formula  space group  theory  mean distance from Pd to its 10 nearest neighbours [Å]
TiPd2NiSi4  Pm, no. 6  DFT (PBE)  2.706